DFT results

Compound; Symmetry; measured; Theory; Result
ZrHf2C2; Immm; -; r2SCAN meta-GGA; "density 10.30 g/cm³; mean distance to the nearest neighbour 2.266 Å; lattice constant a 3.324 Å; lattice constant b 4.605 Å; lattice constant c 9.945 Å; mean distance from the Hf site to its 4 nearest neighbours 2.273 Å"
Na2N3I; P4/mbm, tetragonal; -; HSE06 hybrid DFT; "density 3.072 g/cm³; mean distance to the nearest neighbour 2.069 Å; lattice constant a 5.706 Å; lattice constant c 7.135 Å; mean distance from the Na site to its 4 nearest neighbours 2.722 Å"
GaPOSeS2; P1, triclinic; -; r2SCAN meta-GGA; "density 3.261 g/cm³; mean distance to the nearest neighbour 1.884 Å; lattice constant a 5.267 Å; lattice constant b 5.634 Å; lattice constant c 5.797 Å; mean distance from S to its 2 nearest neighbours 2.169 Å"
Bi2Te5; Fdd2, orthorhombic; -; DFT (PBEsol); "density 7.005 g/cm³; mean distance to the nearest neighbour 2.919 Å; lattice constant a 13.32 Å; lattice constant b 28.44 Å; lattice constant c 5.285 Å; mean distance from the Bi site to its 3 nearest neighbours 3.000 Å"
SnSb3; R-3m, rhombohedral; -; DFT (PBEsol); "density 6.924 g/cm³; mean distance to the nearest neighbour 2.936 Å; lattice constant a 8.592 Å; lattice constant c 10.89 Å; mean distance from the Sb site to its 2 nearest neighbours 2.911 Å"
InGaAs2; Cmmm; -; r2SCAN meta-GGA; "density 5.150 g/cm³; mean distance to the nearest neighbour 2.506 Å; lattice constant a 9.966 Å; lattice constant b 10.41 Å; lattice constant c 4.156 Å; mean distance from In to its 4 nearest neighbours 2.636 Å"
CaLi2GeSe2S2; Fmm2, orthorhombic; -; HSE06 hybrid DFT; "density 3.391 g/cm³; mean distance to the nearest neighbour 2.421 Å; lattice constant a 9.233 Å; lattice constant b 9.568 Å; lattice constant c 7.730 Å; mean distance from the Ca site to its 8 nearest neighbours 3.145 Å"
SnIr2GeSe8; P-1, triclinic; -; r2SCAN+D3(BJ); "density 7.461 g/cm³; mean distance to the nearest neighbour 2.501 Å; lattice constant a 6.029 Å; lattice constant b 7.348 Å; lattice constant c 7.474 Å; mean distance from Sn to its 6 nearest neighbours 2.687 Å"
Ga3Ag3S3Te2Se; P31m, trigonal; -; r2SCAN+D3(BJ); "density 5.540 g/cm³; mean distance to the nearest neighbour 2.450 Å; lattice constant a 6.499 Å; lattice constant c 7.893 Å; mean distance from the Ag site to its 4 nearest neighbours 2.598 Å"
germanium disulfide; Ibam, orthorhombic; GeS2 (phase not stated): density = 2.94 g/cm³ (287 K); r2SCAN+D3(BJ); "density 2.930 g/cm³; mean distance to the nearest neighbour 2.227 Å; lattice constant a 5.939 Å; lattice constant b 8.915 Å; lattice constant c 5.855 Å; mean distance from the Ge site to its 4 nearest neighbours 2.227 Å"
BaSr2Pb3SeS5; Cm; -; HSE06 hybrid DFT; "density 5.677 g/cm³; mean distance to the nearest neighbour 2.965 Å; lattice constant a 7.495 Å; lattice constant b 12.98 Å; lattice constant c 7.488 Å; β of the conventional cell 109.6 °"
Lu6NbO12; R-3; -; r2SCAN meta-GGA; "density 9.168 g/cm³; mean distance to the nearest neighbour 2.092 Å; lattice constant a 9.596 Å; lattice constant c 9.094 Å; mean distance from the Lu site to its 7 nearest neighbours 2.280 Å"